| Compound | Symmetry | System | Functional | Remark | Result |
|---|---|---|---|---|---|
| bare α-Al2O3(0001) | - | C atom (bonded to 2 O and C, and to O of the surface) of intact adsorbed CF3COOH, coverage 0.73 per nm² | r2SCAN on r2SCAN+rVV10 geometries | at best metastable, as a reacted form is lower; a bond of the surface opens | ground-state QTAIM charge of C 1.74 e; Bader charge of C with the core hole (hole charge included) 0.53 e; number of electrons gained by the adsorbate on core-hole formation from Bader analysis, which overestimates the charge transfer 0.53 |
| SiH2(NHtBu)2 adsorbed on Ge(100)-(2×1), with one Cl on each dimer atom | - | coverage 0.39 × 10¹⁴ cm⁻², molecular state | r2SCAN+rVV10 | - | nearest nonbonded approach of adsorbate H to surface Cl 2.87 Å |
| amorphous SiO2 surface bearing 4.1 OH groups per nm² | - | reaction Hthd → thd* + H* (by O-H scission, opening one of the surface's Si-O bonds; Hthd = 2,2,6,6-tetramethyl-3,5-heptanedione (enol)), 1.45 nm² supercell, gas pressure 10 Pa | transition-state theory on optB88-vdW//r2SCAN+rVV10 | r2SCAN+rVV10 missed its lab check on sticking probabilities; one patch of a glass that a learned potential made; the product can fall back, so it assumes a further step that takes 1 s; the slab has a lower form; with estimated vibrations | log10 of the net rate per site in s⁻¹ at 150 °C, ignoring competing reactions -9.1; log10 of the net rate per site in s⁻¹ at 250 °C, ignoring competing reactions -8.4; log10 of the net rate per site in s⁻¹ at 350 °C, ignoring competing reactions -9.5; log10 of the net rate per site in s⁻¹ at 450 °C, ignoring competing reactions -10.3 |
| Σ85 (11 7 0)[001] symmetric tilt grain boundary in bcc Mo | - | - | RPBE | the same calculation in r2SCAN missed its lab check | γ_GB 1.813 J m⁻² |
| MgO | Fm-3m, no. 225 | complex formed by a H interstitial defect and a B substitutional on Mg (H_{i}–B_{Mg}), charge +2, Cs symmetry, local vibrational mode: the highest of 7, mainly a stretch of O-H | r2SCAN | - | ω_harm 3552 cm^-1; harmonic frequency with the defect's H replaced by D 2585 cm^-1; ω_harm (¹⁶O→¹⁸O, one O at 0.97 Å from defect H) 3540 cm^-1 |
| Ge_Ta defect 4.0 Å beneath the Al-terminated (110) surface of Al3Ta | - | off-site relaxation of Ge | RPBE on rescaled rev-vdW-DF2 geometries | the same calculation in rev-vdW-DF2 missed its lab check on pure metals | formation energy of substitutional Ge on the Ta site (referenced to the elemental solids) 2.25 eV |
| (Ti, C)-codoped rock-salt Al0.67Sc0.33N with 4.17% of the cations replaced by Ti and 4.17% of the anions by C | - | zero stress, one Al30Sc16Ti2C2N46 special quasirandom structure (SQS) | LDA | the same calculation in r2SCAN+rVV10 missed its lab check | relative energy with respect to the wurtzite phase -5.1 meV per formula unit |
| wurtzite ZnO with Cd on 50% of the cation sites | - | stress-free, one quasi-random Zn24Cd24O48 cell | r2SCAN | not checked against measurements; the gap is narrow, which makes responses unsure | thickness-extensional coupling factor squared, k_t² 13.3 % |
| AlN(10-10) passivated with one NH2 group per top-layer Al and one H atom per top-layer N | - | reaction N-AlMe(OiPr)* + N → N-AlMe(OCMe2)* + NH (hydrogen abstraction by a radical; following N-H* + AlMe2(OiPr) → N-AlMe(OiPr)* + CH4; the grafted Al is bonded to one N and one NH2 of the surface), lateral cell size 0.93 nm² | r2SCAN+rVV10 | not checked against measurements; no other adsorption site was searched | reactant E_ad (negative for exothermic adsorption) -0.11 eV |
| t-Hf0.75Zr0.25O2 (space group P42/nmc) with uncompensated vacancies on 1.56% of the O sublattice | - | zero stress, one Hf24Zr8O63 special quasirandom structure (SQS) | r2SCAN+rVV10 | not checked against measurements | direction-averaged optical permittivity 5.02 |
| SiH adsorbate on Ru(10-15) | - | - | rev-vdW-DF2 | - | d_min(Si–Ru), adsorbate Si to surface Ru 2.41 Å; d_min(H–Ru), adsorbate H to surface Ru 1.78 Å; adsorbate Si–H bond length 1.76 Å |
| Σ11 (113) twin boundary in B20 CoSi | - | - | RPBE | not checked against measurements | separation energy 2.99 J m⁻² |
| reaction Hf(N(CH3)2)2(NH2)* → Hf(N(CH3)2)(NH2)* + N(CH3)2* on Hf/N-terminated HfN(100) | - | - | harmonic transition-state theory on rev-vdW-DF2 | this method missed its lab check on barriers; the program warned about an electronic state | log₁₀ of the forward rate constant k_f (s⁻¹) at 200 °C 4.8; log₁₀ of the forward rate constant k_f (s⁻¹) at 300 °C 6.3; log₁₀ of the forward rate constant k_f (s⁻¹) at 400 °C 7.3; log₁₀(k_−1/s⁻¹), reverse step, per site with θ = 1 for each reacting adsorbate, T = 300 °C 5.6 |
| gaseous MnCl(CO)5⁻ | - | doublet, anion of: pentacarbonylchloromanganese | ωB97X-D3(BJ) | - | r(Mn-Cl) 2.885 Å; center-to-ligand d_min(Mn–C) 1.792 Å; longest Mn–C distance from the central atom to a ligand 1.851 Å; smallest angle subtended at manganese by two bonded carbon atoms 89 degrees; maximum C–Mn–C valence angle 162 degrees; narrowest C–Mn–Cl angle 81 degrees |
| RuAl | Pm-3m, no. 221 | P interstitial defect (P_{i}), energetically preferred site, P with 2 Al and 4 Ru neighbors | r2SCAN | - | shortest P-Al interatomic distance 2.15 Å; shortest P-Ru interatomic distance 2.16 Å; distance between the P atom and the closest Al site of the perfect lattice 1.49 Å |
| gas-phase reaction WCl5 + Si(NH2)3 → WCl4 + SiCl(NH2)3 | - | second reactant: a molecular model of a K centre, which is a threefold Si with an unpaired electron; surface modeled: silicon nitride | ωB97X-D3(BJ) | the pair has a much lower bound form, so the molecule may stay on the site instead | molar reaction entropy Δ_rS at T = 298 K and p = 1 bar -4.5 J/(mol K); ZPE correction to ΔH_rxn 4.4 kJ mol⁻¹ |
| Si-doped GaAs (F-43m, 8.1×10²⁰ cm⁻³, 3.7% of Ga sites substituted) | - | periodic neutral impurities, r2SCAN lattice of the undoped host, spin-orbit coupling neglected | r2SCAN | not checked against measurements | L-valley offset from the conduction band edge in the undoped material 0.410 eV; conduction valley shift (E_L − E_c)_doped − (E_L − E_c)_undoped 0.004 eV |
| orthorhombic Hf0.5Zr0.5O2 between TiN(111) electrodes with 5.6 more O per nm² | - | O atom (bonded to 2 Zr at 2.05 to 2.10 Å and 1 Hf at 2.10 Å; 2.9 Å from the defect's centre; 3.6 Å into the orthorhombic Hf0.5Zr0.5O2 from the electrode's outer plane that the polarization points away from) at an O vacancy (1.3 Å outside the electrode's outer plane that the polarization points away from) in a stack | r2SCAN | one small model of the interface; the oxide has a head-to-head domain wall | ground-state QTAIM charge of O -1.34 e; electron gain on the core-hole atom in bands within about 1 eV of the Fermi level 0.00 |
| O2* on Si-terminated NbSi2(10-12) | - | - | RPBE//rev-vdW-DF2 | the same calculation in rev-vdW-DF2 missed its lab check on binding energies; some starts fell apart, so it may be short-lived | harmonic Gibbs free energy of adsorption at 10 Pa and 200 °C -0.78 eV; harmonic Gibbs free energy of adsorption at 10 Pa and 300 °C -0.54 eV; harmonic Gibbs free energy of adsorption at 10 Pa and 400 °C -0.30 eV |
| gaseous SiH3(OtBu) | - | name: (tert-butoxy)silane | PBE0-D3(BJ)//ωB97X-D3(BJ) | not checked against measurements | first vertical ionization energy 9.82 eV; adiabatic ionization energy 9.30 eV |
| second transition state (TS2) in the mechanism by which HCl cleaves the Si–O bond of Si(OH)3-OSi(OH)3 (a cluster representing SiO2) in water | - | 3 further explicit waters, etchant at 1 mol/L, its parts already together, associative path; at this point: Si-O breaks | ωB97M-V/SMD//B3LYP-D4 | - | Si–O(leaving group) Wiberg bond index 0.26; IAO charge on the central Si atom 1.76 e; IAO partial charge of the leaving oxygen atom -0.88 e |
| 2-atom Sn cluster on the bare TiN(100) surface | - | lowest-energy isomer identified, without surface reaction | RPBE | the same calculation in r2SCAN+rVV10 missed its lab check | average adatom–adatom binding energy per atom of the cluster, isolated-adatom reference (positive = attractive) 0.25 eV; energy to remove one atom from the cluster as an isolated adatom 0.50 eV; mean adsorption energy per atom relative to free atoms (positive = exothermic) 2.35 eV |
| oxygen vacancy with incorporated hydrogen near the interface between amorphous HfO2 and the amorphous In2O3 beneath it | - | 0.6 Å into the a-In2O3 from interface 1 | HISS | one site in one model; a lower structure may be missing; the passivant doesn't stay bonded at the defect; includes a wider rearrangement of the stack; not checked against measurements | dissociation energy for release of a free H atom, E_F = E_VBM of a-In2O3 7.18 eV; dissociation energy for release of a free H atom, E_F at midgap of a-In2O3 5.70 eV |
| Co on the Al site at the Σ3 (112)[1-10] symmetric tilt grain boundary of CsCl-type NiAl | - | solute concentration per unit boundary area: 2.49 nm⁻² | LDA | - | magnetic moment at the Co solute site 0.93 μ_B |